Computed values

the gas-phase ion-pair formation e⁻ + ZnMe2(NMe3) → ZnMe(NMe3)⁺ + CH3⁻ + e⁻; PBE0-D3(BJ)//ωB97X-D3(BJ) (remark: not checked against measurements); thermochemical onset at 0 K: 7.83 eV
the gas-phase dissociative electron attachment e⁻ + AcOnBu → nBu + OAc⁻, parent molecule: butyl acetate; r2SCAN-D4//ωB97X-D3(BJ) (remark: not checked against measurements); thermochemical onset at 0 K: 0.40 eV
gas-phase dissociative ionization e⁻ + Te(SMe)2 → Te(SMe)⁺ + SMe + 2 e⁻; ωB97M-V//ωB97X-D3(BJ) (remark: not checked against measurements; a ground state's spin is unsure); thermochemical onset at 0 K: 10.30 eV
the gas-phase ion-pair formation e⁻ + Rh(CO) → Rh⁻ + CO⁺ + e⁻; PBE0-D3(BJ)//ωB97X-D3(BJ) (remark: not checked against measurements; an atom's spin-orbit lowering may be too small); thermochemical onset at 0 K: 15.26 eV
SbO⁻ formation by electron attachment to gas-phase SbOBr with loss of a neutral bromine atom; PBE0-D3(BJ)//ωB97X-D3(BJ) (remark: not checked against measurements); thermochemical onset at 0 K: 1.31 eV
the gas-phase dissociative electron attachment e⁻ + TiH2Cl → TiH2 + Cl⁻; ωB97M-V//ωB97X-D3(BJ) (remark: not checked against measurements); thermochemical onset at 0 K: 1.07 eV
gas-phase dissociative ionization e⁻ + Sn(dmamp) → Sn⁺ + dmamp + 2 e⁻, dmamp: 1-dimethylamino-2-methyl-2-propoxo; r2SCAN-D4//ωB97X-D3(BJ) (remark: not checked against measurements); thermochemical onset at 0 K: 10.76 eV
the gas-phase dissociative ionization e⁻ + RuCl4 → RuCl3⁺ + Cl + 2 e⁻; CCSD(T)//ωB97X-D3(BJ) (remark: not checked against measurements; a ground state's spin is unsure); thermochemical onset at 0 K: 11.91 eV
gas-phase dissociative electron attachment e⁻ + RhCp(NH3) → Rh(NH3) + Cp⁻; PBE0-D3(BJ)//ωB97X-D3(BJ) (remark: not checked against measurements); thermochemical onset at 0 K: 1.63 eV
gas-phase dissociative electron attachment e⁻ + Ti(OMe)3 → Ti(OMe)2 + OCH3⁻; ωB97M-V//ωB97X-D3(BJ) (remark: not checked against measurements); thermochemical onset at 0 K: 3.08 eV
the gas-phase dissociative ionization e⁻ + CH2FCH=CH2 → C2H3 + CH2F⁺ + 2 e⁻, parent molecule: 3-fluoropropene; CCSD(T)//ωB97X-D3(BJ); thermochemical onset at 0 K: 13.31 eV
the gas-phase ion-pair formation e⁻ + SeMe(vinyl) → SeMe⁻ + C2H3⁺ + e⁻; PBE0-D3(BJ)//ωB97X-D3(BJ) (remark: not checked against measurements); thermochemical onset at 0 K: 10.17 eV
RhF2⁻ formation by electron attachment to gas-phase RhF2Cl with loss of a neutral chlorine atom; ωB97M-V//ωB97X-D3(BJ) (remark: not checked against measurements); thermochemical onset at 0 K: -0.66 eV
the gas-phase dissociative ionization e⁻ + AgCl(C2H4) → AgCl⁺ + C2H4 + 2 e⁻; B2GP-PLYP-D3(BJ)//ωB97X-D3(BJ) (remark: not checked against measurements); thermochemical onset at 0 K: 11.06 eV
gas-phase dissociative ionization e⁻ + c-C4H2F6 → C4HF6 (SMILES FC1(F)[CH]C(F)(F)C1(F)F) + H⁺ + 2 e⁻, parent molecule: 1,1,2,2,3,3-hexafluorocyclobutane; B2GP-PLYP-D3(BJ)//ωB97X-D3(BJ) (remark: this method's mean absolute error is over its lab check's limit); thermochemical onset at 0 K: 17.93 eV
reaction RuOCl(g) + e⁻ → RuCl⁺(g) + O⁻(g) + e⁻; CCSD(T)//ωB97X-D3(BJ) (remark: not checked against measurements; some of this molecule's thresholds have a large triples correction; a ground state's spin is unsure); thermochemical onset at 0 K: 11.54 eV